Task: estimate the PET-MAD-S 1.6 (machine-learned potential) result for ordered Hf1.5Ti0.5BiAs (P-3m1) (P-3m1 chemical order, 0% hetero-pairs).
Answer: cell volume per atom 22 Å³ per atom

Task: estimate the rev-vdW-DF2 result for BiPTeZn (R-3m) ((0001) in-plane biaxial strain of +1%).
Answer: cell volume per atom 26 Å³ per atom